C12H9NO4S2 (P-1, No. 2) | r²SCAN+rVV10 | E(VB) − E(VB−1): 0.04 eV
K3IBrCl (P21/m, No. 11) | r²SCAN+rVV10 | E(VB) − E(VB−1): 0.03 eV
bismuth gallium oxide BiGaO3 (P4mm, No. 99) | r2SCAN meta-GGA | E(VB) − E(VB−1): 1.12 eV
Cs5AtCl4 (I4/m, No. 87) | r²SCAN+rVV10 | E(VB) − E(VB−1): 0.25 eV
C18H20N6O10 (C2, No. 5) | r²SCAN+rVV10 | E(VB) − E(VB−1): 0.00 eV
CsTlPb2Cl6 (Amm2) | r²SCAN+rVV10 | E(VB) − E(VB−1): 1.17 eV
Rb4AsH (C2/c, No. 15) | r²SCAN+rVV10 | E(VB) − E(VB−1): 0.00 eV
rubidium strontium cerium telluride Rb2SrCeTe4 (P2/m, No. 10) | r²SCAN+rVV10 | E(VB) − E(VB−1): 0.00 eV
C17H17ClN2O3 (P-1, No. 2) | r²SCAN+rVV10 | E(VB) − E(VB−1): 0.01 eV
VRhSn (F-43m) | r2SCAN meta-GGA | E(VB) − E(VB−1): 0.00 eV
Rb6H2ICl3 (C2/m, No. 12) | r²SCAN+rVV10 | E(VB) − E(VB−1): 0.00 eV
cadmium zinc oxide CdZn2O3 (Cc, No. 9) | r2SCAN meta-GGA | E(VB) − E(VB−1): 0.00 eV
cesium lanthanum tin selenide CsLaSnSe3 (P21/m, No. 11) | r²SCAN+rVV10 | E(VB) − E(VB−1): 0.61 eV
radium cerium nitride RaCeN2 (P63/mmc, No. 194) | r2SCAN meta-GGA | E(VB) − E(VB−1): 0.34 eV
rubidium cadmium aluminum fluoride RbCdAlF6 (Imma, No. 74) | r2SCAN meta-GGA | E(VB) − E(VB−1): 0.33 eV
Li4CeO4 (Cmcm) | r2SCAN meta-GGA | E(VB) − E(VB−1): 0.19 eV
SrSnSe2 (Pmn21) | r²SCAN+rVV10 | E(VB) − E(VB−1): 0.10 eV
C2H5N11O2 (P-1, No. 2) | r²SCAN+rVV10 | E(VB) − E(VB−1): 0.03 eV
AlCsP2Se4S3 (C2, No. 5) | r²SCAN+rVV10 | E(VB) − E(VB−1): 0.20 eV
BeCu2SiS4 (I-42m, No. 121) | r2SCAN meta-GGA | E(VB) − E(VB−1): 0.00 eV
C10H12ClNO (P-1, No. 2) | r²SCAN+rVV10 | E(VB) − E(VB−1): 0.06 eV
BN (P63/mmc) | r²SCAN+rVV10 | E(VB) − E(VB−1): 0.63 eV
γ-sodium tetraborate | r2SCAN meta-GGA | E(VB) − E(VB−1): 0.00 eV
RbTlThBr6 (P-31c) | r²SCAN+rVV10 | E(VB) − E(VB−1): 0.29 eV
alpha-lithium aluminum hydride (P21/c, No. 14) | r2SCAN meta-GGA | E(VB) − E(VB−1): 0.36 eV
Nd3S2Cl5 (P21/c) | r²SCAN+rVV10 | E(VB) − E(VB−1): 0.00 eV
skutterudite iridium triantimonide | r2SCAN meta-GGA | E(VB) − E(VB−1): 1.09 eV
ordered Mg0.75Zn0.25O (Pmmm, No. 47) | r2SCAN meta-GGA | E(VB) − E(VB−1): 0.48 eV
actinium scandium gallium oxide AcScGa2O6 (R-3, No. 148) | r2SCAN meta-GGA | E(VB) − E(VB−1): 0.04 eV
C10H16Br2N2O2S (P-1, No. 2) | r²SCAN+rVV10 | E(VB) − E(VB−1): 0.00 eV
RbAu3S2 (P-3m1) | r²SCAN+rVV10 | E(VB) − E(VB−1): 0.00 eV
lithium dysprosium erbium sulfide Li2DyErS4 (P2/m, No. 10) | r2SCAN meta-GGA | E(VB) − E(VB−1): 0.05 eV